{"formula": "α-cristobalite SiO2(101) with 4.9 single silanols per nm²", "case": "reaction O-Hf(C5H5)(NMe2)2* + H2O2 → O-Hf(C5H5)(NMe2)(OOH)* + HNMe2 (co-reactant's ligand exchange; following O-H* + HfCp(NMe2)3 → O-Hf(C5H5)(NMe2)2* + HNMe2; the grafted Hf is bonded to one O of the surface), 1.63 nm² cell", "xc": "r2SCAN+rVV10", "remark": "this method missed its lab check on barriers; a barrierless path may exist", "ΔE‡ (from the adsorbed state) [eV]": 0.28, "ΔETS with reactants at infinite separation as reference [eV]": -0.53, "barrier for the back reaction of the adsorbed products [eV]": 0.76, "overall energy barrier including desorption (largest rise from any state to a later one) [eV]": 0.70}
{"formula": "H-passivated Si(111)", "case": "reaction Si3H8(g) + H* → Si2H5* + SiH4(g) (exchange with a surface group; the molecule's Si atom gives one of its own H atoms to the leaving group, and takes the surface's) at a surface Si atom, computational cell spanning 1.15 nm^2", "xc": "r2SCAN+rVV10", "remark": "not checked against measurements; the saddle covers only part of the step", "intrinsic activation energy (adsorbed state to transition state) [eV]": 1.73, "saddle-point energy relative to the reactant asymptote [eV]": 1.44, "transition-state energy relative to the adsorbed products [eV]": 1.98, "overall energy barrier including desorption (largest rise from any state to a subsequent one) [eV]": 1.73}